First-principles data

Compound & Space group & Case & Theory & Remark & Principal ⁹¹Zr hyperfine value (smallest in size) [MHz] & Principal ⁹¹Zr hyperfine value (middle in size) [MHz] & Principal ⁹¹Zr hyperfine value (largest in size) [MHz] \\
\hline
HfZrO$_4$ & Pc & hafnium-site silicon adjacent to hafnium-site silicon, polar orthorhombic phase, Hf and Zr in alternate (001) planes, charge +1, spin 1/2, about C1 symmetry, nucleus: Zr with 7 O at 2.09 to 2.29 Å, 3.7 Å from the atom with the most spin & HSE06 & a lower, rearranged state exists; the isotropic part is numerically unsure by about 3 MHz; the isotropic part lacks core polarization & 1.85 & 2.70 & 2.93 \\
monoclinic ZrO2 & P21/c & La on Zr's site next to N on O's site, charge -1, spin 1/2, on the O site with 4 Zr at a mean 2.21 Å, about C1 symmetry, nucleus: Zr with 6 O at 2.05 to 2.36 Å and 1 N at 2.19 Å, 2.19 Å from the atom with the most spin & HSE06 & this charge is never the stable one; the isotropic part is numerically unsure by about 3 MHz; the isotropic part lacks core polarization & 8.62 & 11.1 & 12.7 \\
zircon-type ZrSiO$_4$ & - & oxygen-site fluorine, charge 0, spin 1/2, about Cs symmetry, nucleus: Zr with 7 O at 2.06 to 2.28 Å and 1 F at 2.28 Å, 3.91 Å from the atom with the most spin & HSE06 & hardly checked against measurements for such a metal; this charge is never the stable one; much of the isotropic part may be the PAW potential's error; the isotropic part is numerically unsure by about 3 MHz; the orbital term is left out, and may be large; the isotropic part lacks core polarization & 6.18 & 7.33 & 10.5 \\
monoclinic HfO$_2$ & - & hafnium-site barium adjacent to hafnium-site zirconium, charge -1, spin 1/2, about C1 symmetry, nucleus: Zr with 7 O at 1.93 to 2.28 Å, part of the defect, 4.68 Å from the atom with the most spin & HSE06 & this charge is never the stable one; the isotropic part is numerically unsure by about 3 MHz; the isotropic part lacks core polarization & -0.02 & 0.20 & 0.24 \\
corundum (Al$_2$O$_3$) & - & aluminum-site germanium adjacent to aluminum-site zirconium, charge +1, spin 1/2, about C3 symmetry, nucleus: Zr with 6 O at 2.04 to 2.08 Å, part of the defect, 2.74 Å from the atom with the most spin & HSE06 & this charge is never the stable one; the isotropic part is numerically unsure by about 3 MHz; the isotropic part lacks core polarization & 9.21 & 14.5 & 14.5 \\